Simulation summary

monoclinic AgGa5Al6 [#12] by r²SCAN → width of the photon-energy range with hyperbolic dispersion 0.00 eV, average imaginary part of the interband relative permittivity (800–2500 nm) 100
orthorhombic CoWTeO6 [#18] by r2SCAN+U+rVV10 → abs(m_spin) on Co (SOC) 2.62 μB
Sc3SiN2 [P63/mmc] by r²SCAN → width of the photon-energy range with hyperbolic dispersion 0.00 eV, average imaginary part of the interband relative permittivity (800–2500 nm) 24
cubic Y6Al2ON [#225] by r²SCAN → formation energy -1.28 eV/atom
cubic W2Ru6B [#225] by r²SCAN → Bader partial charge averaged over W sites 0.95 e, Bader partial charge averaged over Ru sites -0.32 e, Bader partial charge averaged over B sites 0.00 e
monoclinic Zr8CN2 [#12] by r²SCAN → bare Drude plasma energy 2.15 eV, unscreened plasma energy (minimum over polarisation directions) 2.08 eV, lowest volume plasmon energy Ep 16.82 eV, solar absorptance αs (opaque) 46 %, T_vis of a 10 nm film 26 %, width of the photon-energy range with hyperbolic dispersion 0.00 eV
2H-VS2 [P63/mmc] by r2SCAN+rVV10 shifted to the HSE06 gap → ordinary refractive index at 589 nm 3.57, index of refraction along c at a wavelength of 589 nm 2.81
orthorhombic Sc3Zr2Cu3 [#71] by r²SCAN → nearest-neighbour bond length d(Sc–Cu) 2.72 angstrom, nearest-neighbour bond length d(Zr–Cu) 2.80 angstrom